Crystal, Symmetry, Method, Remark, Conduction-band effective mass [mₑ]
tetragonal Ag2BiGaS4, I-4, DFT (PBEsol), doubtful, 0.51